* ThSe2Cl2 in C2/m: r2SCAN+rVV10 occupation n_6d per Th atom 2.2, occupation n_5f per Th atom 0.6, DOS-weighted average of E − E_VBM over occupied Th 5f states -2.32 eV, occupation n_4p per Se atom 4.2, DOS-weighted average of E − E_VBM over occupied Se 4p states -2.33 eV, occupation n_3p per Cl atom 5.3